DFT results

## YAlN2 in #156
PBEsol results
second-order elastic constant C13: 113.5 GPa
second-order elastic constant C33: 205.5 GPa
second-order elastic constant C44: 35.02 GPa
isotropic Poisson ratio (VRH): 0.360
vL (polycrystal): 6.788 km s⁻¹
polycrystalline transverse sound velocity: 3.179 km s⁻¹

## Sc6AlGaSi4 in #12, +1.6% biaxial strain in the (001) plane
HSE06 results
volume per atom: 19 Å³/atom

## Cu3PtGa4 in #123
LDA results
calculated band gap Eg: 0.0 eV

## Li4TiSnO6 in #12
SevenNet-0 (machine-learned potential) results
remark: doubtful: the cell and its end members may not have kept one structure
mixing enthalpy with respect to Cmmm Li2SnO3 and Cmmm Li2TiO3: 12.81 meV atom⁻¹